Task: estimate the r2SCAN+rVV10 result for La2O2Te (P-3m1).
Answer: enthalpy of formation -3.23 eV atom⁻¹

Q: What does r2SCAN meta-GGA give for trigonal Co-Ni compound Co7Ni2 (P-31m, no. 162)?
A: The magnetic moment is 1.58 Bohr magnetons per atom.

Task: estimate the the Boltzmann equation for a metal (on r2SCAN's electron-phonon coupling, with PBEsol's spin-orbit correction) result for Hf2Pd3Zn (P4mm).
Answer: conduction-electron mean free path at 300 K calculated with r2SCAN plus any correction for spin-orbit interaction 11.2 nm, intrinsic (phonon-limited) resistivity ρ_e-ph at T = 300 K (r²SCAN plus SOC correction, if any) 24.19 μΩ·cm, r2SCAN resistivity of a square wire of width 8 nm at 300 K, including any spin-orbit correction 32.5 μΩ·cm, Drude relaxation time at 300 K (r2SCAN, with any spin-orbit correction) 16.1 fs, ρ_max/ρ_min over crystal directions 2.51 and electron-phonon resistivity at 300 K along the direction of highest conductivity 19.34 μΩ·cm

Q: What does r2SCAN with the coupling to phonons give for tetragonal Ba-Ag-Ga compound BaAgGa6 (P4/mmm, no. 123)?
A: The γ (r2SCAN, with SOC correction if any) is 8.77 mJ/(mol K²).

Task: estimate the HSE06 with spin-orbit coupling where it matters, at 300 K result for rhombohedral Cd1 In4 P4 S1 (R3m, no. 160).
Answer: n-type DOS effective mass m_d* at the HSE06 level 0.10 m0

Task: estimate the HSE06 hybrid DFT result for hexagonal yttrium tantalum oxide YTa7O19 (P-6c2, no. 188).
Answer: V/N 12.3 Å³/atom

Q: What does G0W0 from r2SCAN, with spin-orbit coupling where it matters, at 300 K give for orthorhombic ZnSiN2?
A: The valence-band density of states mass from G₀W₀ is 3.17 m0.

Task: estimate the DFT (PBEsol) result for the (010) orthorhombic Ba-Sr-Pd compound Ba2Sr3Pd surface (Cmcm, no. 63).
Answer: electron work function 2.59 eV

Task: estimate the r2SCAN meta-GGA result for the (001) tetragonal ordered RhIn0.2Al0.8 surface (P4/mmm, no. 123).
Answer: electron work function 3.79 eV

Q: What does AMSET without the carriers' screening of phonons (r2SCAN's bands fitted to HSE06's, with spin-orbit coupling) give for Hf2N2S (Immm)?
A: The fraction of electron scattering due to polar phonons in the pure crystal at 600 K is 93 %, the n-type power factor anisotropy at 600 K (AMSET, best-axis peak over worst-axis value at the same doping) is 2.6, the peak n-type thermoelectric power factor S²σ at 600 K along the most favorable axis, from AMSET is 26.3 μW/(cm K²), the n-type electrical conductivity from AMSET at a carrier density of 10¹⁹ cm⁻³ and T = 600 K is 20 S/cm and the μ_n from AMSET at 600 K and 10¹⁹ electrons/cm³ is 12 cm²/Vs.

Task: estimate the r2SCAN meta-GGA result for monoclinic B3 Ca4 O10 Y1 (Cm, no. 8).
Answer: shear modulus 45 GPa and E 119 GPa

Task: estimate the HSE06 hybrid DFT result for hexagonal barium beryllium oxide BaBe3O4 (P-62c, no. 190).
Answer: calculated smallest direct gap 5.97 eV